DFT results

compound, space group, theory, remark, result
EuSiSb2, P3m1, SevenNet-l3i5 (machine-learned potential), doubtful: it relaxed to a cell whose proportions differ from the given one's by over 8%, isotropic shear modulus μ (Hill approximation) 6.31 GPa; Young's modulus E in the Hill approximation 17.61 GPa; elastic modulus C11 34.05 GPa; elastic modulus C12 18.77 GPa; elastic modulus C13 24.16 GPa; elastic modulus C33 65.05 GPa
ZnHgSe2, P-4m2, r2SCAN+D3(BJ), -, directional harmonic mean hole mass ⟨1/m_h*⟩⁻¹ 0.105 m₀; energy difference ΔE with respect to the P-3m1 phase -143.6 meV/atom